| compound | space group | system | method | remark | result | lab value |
|---|---|---|---|---|---|---|
| SrMg2Cd2 | I4/mmm | - | PET-OMat-S (machine-learned potential) | - | C11 32.21 GPa; C12 34.44 GPa; C13 20.42 GPa; C33 64.40 GPa; C44 18.91 GPa | - |
| WCo | Pm-3m, cubic | - | SevenNet-0 (machine-learned potential) | not the ground state | C11 126.2 GPa; C12 252.0 GPa; C44 16.49 GPa | - |
| TiRhAgSn | F-43m | - | PBEsol | doubtful: the cell is unstable against strain in DFT | C11 144.2 GPa; C12 169.4 GPa; C44 45.75 GPa | - |
| HfPd2Te3Se3 | P3m1, trigonal | - | MACE-MPA-0 (machine-learned potential) | - | C11 74.56 GPa; C12 24.10 GPa; C13 10.28 GPa; C33 17.42 GPa; C44 -0.24 GPa | - |
| Ti6N6TeS2 | P-31m, trigonal | same cell size and shape as Zr6N6TeS2 | PBEsol | - | C11 107.7 GPa; C12 34.22 GPa; C13 23.78 GPa; C33 87.78 GPa; C44 -26.62 GPa | - |
| BaHgP | P63/mmc | - | PET-OMat-S (machine-learned potential) | doubtful: it relaxed to a cell whose proportions differ from the given one's by over 8% | C11 34.67 GPa; C12 49.59 GPa; C13 20.90 GPa; C33 49.01 GPa; C44 17.39 GPa | - |
| VAg3 | Pm-3m, cubic | - | WC | - | C11 128.3 GPa; C12 102.6 GPa; C44 56.56 GPa; Poisson's ratio from the Hill-averaged bulk and shear moduli 0.370; speed of sound (longitudinal, polycrystalline) 4.067 km/s; speed of sound (shear waves, polycrystal) 1.845 km/s | - |
| Ti5Rh4Al | P4/mmm, tetragonal | - | PET-OMat-S (machine-learned potential) | - | C11 158.1 GPa; C12 201.3 GPa; C13 120.5 GPa; C33 240.1 GPa; C44 48.19 GPa | - |
| K2GeI6 | I4/m, tetragonal | - | PBEsol+D3 | doubtful: the cell is unstable against strain in DFT | C11 23.72 GPa; C12 21.68 GPa; C13 15.36 GPa; C33 31.96 GPa; C44 8.05 GPa | - |
| InBN2 | R3m, rhombohedral | - | PBEsol | doubtful: the cell is unstable against strain in DFT | C11 -88.03 GPa; C12 448.7 GPa; C13 113.4 GPa; C33 543.3 GPa; C44 55.74 GPa | - |
| BaSrPt2O6 | P3m1, trigonal | - | SevenNet-l3i5 (machine-learned potential) | - | C11 94.45 GPa; C12 33.61 GPa; C13 39.22 GPa; C33 203.2 GPa; C44 -2.13 GPa | - |
| ScCd2TaO6 | P4/mmm, tetragonal | - | MACE-MPA-0 (machine-learned potential) | - | C11 319.8 GPa; C12 90.64 GPa; C13 97.49 GPa; C33 299.6 GPa; C44 -254.9 GPa | - |
| Sr2Cu2BiSb | P-4m2 | - | r²SCAN | - | C11 68.29 GPa; C12 57.41 GPa; C13 19.92 GPa; C33 105.8 GPa; C44 -1.77 GPa | - |
| W | I4/mmm, tetragonal | - | LDA | doubtful: the cell is unstable against strain in DFT | C11 501.8 GPa; C12 229.0 GPa; C13 246.2 GPa; C33 403.3 GPa; C44 32.35 GPa | - |
| VIr3Ga2 | P4/mmm | at 5 GPa | r²SCAN | doubtful | C11 499.0 GPa | - |
| Hf8Cr | I4/mmm, tetragonal | - | PBEsol | doubtful: the cell is unstable against strain in DFT | C11 -22.48 GPa; C12 245.3 GPa; C13 88.43 GPa; C33 151.6 GPa; C44 47.38 GPa | - |
| Pb2SnZnTe4 | R-3m, rhombohedral | - | SevenNet-0 (machine-learned potential) | - | C11 44.47 GPa; C12 46.52 GPa; C13 35.42 GPa; C33 65.12 GPa; C44 14.69 GPa | - |
| Ru2Si3Ge | Pn-3m, cubic | - | MACE-MPA-0 (machine-learned potential) | - | C11 128.4 GPa; C12 167.0 GPa; C44 20.93 GPa | - |
| AuCu | Pm-3m, cubic | same cell size and shape as PdCu | CHGNet 0.3.0 (machine-learned potential) | - | C11 263.9 GPa; C12 265.7 GPa; C44 64.32 GPa | - |
| bcc La | - | - | PET-OMat-S (machine-learned potential) | doubtful: the cell is unstable against strain in DFT | C11 -26.46 GPa; C12 45.76 GPa; C44 7.84 GPa | C44 10 GPa (bcc, bcc phase, stabilised by temperature) |
| SrRu2Ga2 | I4/mmm, tetragonal | - | MACE-MPA-0 (machine-learned potential) | - | C11 77.29 GPa; C12 27.79 GPa; C13 50.03 GPa; C33 106.3 GPa; C44 -5.95 GPa | - |
| Ti8Pt | I4/mmm, tetragonal | - | PBEsol | doubtful: the cell is unstable against strain in DFT | C11 -617.3 GPa; C12 899.7 GPa; C13 119.0 GPa; C33 166.5 GPa; C44 50.37 GPa | - |
| In4AlN4Sb | R3m, rhombohedral | - | PET-MAD-S 1.6 (machine-learned potential) | - | C11 157.7 GPa; C12 79.68 GPa; C13 22.61 GPa; C33 99.45 GPa; C44 -9.03 GPa | - |
| Zr2MoGe2 | P4/mbm, tetragonal | - | MACE-MPA-0 (machine-learned potential) | - | C11 -106.5 GPa; C12 446.8 GPa; C13 81.70 GPa; C33 217.0 GPa; C44 104.5 GPa | - |